Pd2Si [P-62m], Mn on Si's site, the lowest of the inequivalent sites
functional: PBEsol on r²SCAN geometries
remark: not checked against measurements
solution energy (against bulk Mn and bulk Si): 2.09 eV

an extra Ru atom in amorphous GeO2, charge +1, Fermi level at mid-gap, mean over cells' lowest sites
functional: PBEsol on r²SCAN geometries
remark: not checked against measurements; a learned potential made the glass
solution energy (against bulk Ru): 2.39 eV
solution energy (against a free Ru atom): -5.38 eV